Simulation summary

Compound & Case & Theory & Remark & Initial-state contribution to the S 2p3/2 core-level shift relative to S bonded to 4 F in gas-phase SF$_4$ [eV] \\
\hline
bare monoclinic HfO2(-111) & S atom (in F3S; bonded to 3 F, and to O of the surface) of reacted SF4 (split into F3S (on Hf and O) and F (on Hf)), coverage 0.76 per nm² & r2SCAN ΔSCF on r2SCAN+rVV10 geometries & not checked against measurements; other products may be lower & -0.57 \\